Computed values

crystal  symmetry  theory  volume [Å³ per atom]
SiGe  P3m1  DFT (LDA)  20.9
Mn2YNbO6  Cc  MACE-MPA-0 (machine-learned potential)  14.2